With HSE06+D3(BJ), we obtain for AuBrCl (No. 11) (remark: without LO-TO splitting) a highest Γ-point phonon frequency of 246 cm-1.
Calculations on V6CN5 (No. 38) with PET-MAD-S 1.6 (machine-learned potential) (remark: without LO-TO splitting) yield a highest Γ-point phonon frequency of 756 cm-1.
With hybrid DFT (HSE06), we obtain for Cu3As (No. 182) (remark: without LO-TO splitting) a highest Γ-point phonon frequency of 245 cm-1.
With DFT (r2SCAN), we obtain for Nb2TiSiC4 (No. 156) (uniaxially strained by +0.8% along [11-20]) (remark: without LO-TO splitting) a highest Γ-point phonon frequency of 731 cm-1.
Calculations on SrTi2C2 (I4/mmm) (on the lattice of SrMn2C2) with DFT (r2SCAN) (remark: without LO-TO splitting) yield a highest Γ-point phonon frequency of 667 cm-1.
With DFT (PBEsol), we obtain for LaPbSbO6 (No. 149) (remark: without LO-TO splitting) a highest Γ-point phonon frequency of 635 cm-1.
With hybrid DFT (HSE06), we obtain for La4Cu3Ge (No. 25) (remark: without LO-TO splitting) a highest Γ-point phonon frequency of 149 cm-1.
With SevenNet-0 (machine-learned potential), we obtain for Ca4AuCu (No. 97) (under biaxial strain of -1% in the (001) plane) (remark: without LO-TO splitting) a highest Γ-point phonon frequency of 164 cm-1.
Calculations on CoIn2 (No. 140) with DFT (PBEsol) (remark: without LO-TO splitting) yield a highest Γ-point phonon frequency of 239 cm-1.
Calculations on CsLaLuF7 (No. 38) with SevenNet-0 (machine-learned potential) (remark: without LO-TO splitting) yield a highest Γ-point phonon frequency of 470 cm-1.
With hybrid DFT (HSE06), we obtain for AgGaTe2 (I-42d) (+3.6% shear strain between [100] and [001]) (remark: without LO-TO splitting) a highest Γ-point phonon frequency of 205 cm-1.
With DFT (PBEsol), we obtain for NaIn2I3 (No. 71) (under biaxial strain of -3% in the (010) plane) (remark: without LO-TO splitting) a highest Γ-point phonon frequency of 159 cm-1.
With PET-MAD-S 1.6 (machine-learned potential), we obtain for NaInZrF6 (No. 149) (remark: without LO-TO splitting) a highest Γ-point phonon frequency of 567 cm-1.
With DFT (r2SCAN), we obtain for Ca2ThS4 (No. 65) (remark: without LO-TO splitting) a highest Γ-point phonon frequency of 287 cm-1.
Calculations on Hf3Au6Zn2Ga (No. 71) (lattice parameters set to Hf3Rh6Zn2Ga values) with MACE-MPA-0 (machine-learned potential) (remark: without LO-TO splitting) yield a highest Γ-point phonon frequency of 221 cm-1.
With DFT (PBEsol), we obtain for CdIn2SiO6 (No. 146) (under biaxial strain of +2.25% in the (0001) plane) (remark: without LO-TO splitting) a highest Γ-point phonon frequency of 650 cm-1.
Calculations on SrZrO3 (Pnma) (+2% biaxial strain in the (001) plane) with DFT (PBEsol) (remark: without LO-TO splitting) yield a highest Γ-point phonon frequency of 753 cm-1.
With HSE06+D3(BJ), we obtain for TaMoS3Te (No. 156) (remark: without LO-TO splitting) a highest Γ-point phonon frequency of 427 cm-1.
Calculations on K2AlInO4 (P2/m) (on the lattice of K2ScInO4) with DFT (PBEsol) (remark: without LO-TO splitting) yield a highest Γ-point phonon frequency of 493 cm-1.
With DFT (PBEsol), we obtain for TiPd2 (No. 139) (uniaxially strained by +1% along [100]) (remark: without LO-TO splitting) a highest Γ-point phonon frequency of 213 cm-1.
With DFT (PBEsol), we obtain for ordered Sc0.5In0.25Al0.25N (No. 65) (remark: without LO-TO splitting) a highest Γ-point phonon frequency of 656 cm-1.
Calculations on SrMg4Sc (No. 216) (uniaxial ε_[110] = +2.4%, ε⊥ = 0) with hybrid DFT (HSE06) (remark: without LO-TO splitting) yield a highest Γ-point phonon frequency of 308 cm-1.
Calculations on Ba5In (P4/mmm) (+1.2% biaxial strain in the (100) plane) with DFT (r2SCAN) (remark: without LO-TO splitting) yield a highest Γ-point phonon frequency of 82 cm-1.
Calculations on Cs2Sr2PBi (No. 99) (+3% (100) biaxial strain, out-of-plane dimension fixed) with DFT (r2SCAN) (remark: without LO-TO splitting) yield a highest Γ-point phonon frequency of 178 cm-1.